Q: What does HSE give for a gallium-on-arsenic antisite defect complexed with silicon substituting for arsenic (GaAs–SiAs) in cubic GaAs (charge +1, spin 1, about Cs symmetry, nucleus: As with 4 Ga at 2.43 to 2.47 Å, 4.03 Å from the atom with the most spin, mean of 2 alike) (remark: the ground state is unsure)?
A: The ⁷⁵As NQCC is 20.7 MHz, the EFG asymmetry parameter η is 0.59, the Voronoi atomic spin population ρ is 0.052 electrons, the site-projected net spin of s character (PAW sphere) is 0.002 electrons, the p-orbital spin population in the atom's PAW sphere is 0.028 electrons and the d-orbital spin population in the atom's PAW sphere is 0.001 electrons.